Computed values

Calculations on FrLiCdO2 (C2/m) with r²SCAN yield a nearest neighbours (Li–O) of 1.98 Å, a nearest neighbours (Cd–O) of 2.18 Å and a nearest neighbours (Fr–O) of 3.04 Å.
Calculations on Y₈Ge₅Se (I4̄, #82) with r²SCAN yield a nearest neighbours (Y–Ge) of 2.87 Å and a nearest neighbours (Y–Se) of 2.92 Å.
Calculations on Rb2CdCr2O8·2H2O (P-1) with r²SCAN yield a nearest neighbours (O–H) of 0.97 Å, a nearest neighbours (Cr–O) of 1.61 Å, a nearest neighbours (Cd–O) of 2.25 Å and a nearest neighbours (Rb–O) of 2.87 Å.
Calculations on V4CrFe (C2/m) with r²SCAN yield a nearest neighbours (V–Cr) of 2.50 Å and a nearest neighbours (V–Fe) of 2.51 Å.
With r²SCAN, we obtain for ScMgZr2 (P4mm) a nearest neighbours (Sc–Zr) of 3.17 Å, a nearest neighbours (Zr–Zr) of 3.19 Å and a nearest neighbours (Mg–Zr) of 3.22 Å.
Calculations on NaGaF₄ (Pbcn, #60) with r²SCAN yield a nearest neighbours (Ga–F) of 1.82 Å and a nearest neighbours (Na–F) of 2.20 Å.
Calculations on KNa₂Mg₂H₇ (I4/mmm, #139) with r²SCAN+rVV10 yield a nearest neighbours (Mg–H) of 1.94 Å, a nearest neighbours (Na–H) of 2.21 Å and a nearest neighbours (K–H) of 2.74 Å.
Calculations on Y2MgIr3Ga4 (P-4m2) with r²SCAN yield a nearest neighbours (Ir–Ga) of 2.48 Å, a nearest neighbours (Mg–Ga) of 2.59 Å and a nearest neighbours (Y–Ir) of 3.06 Å.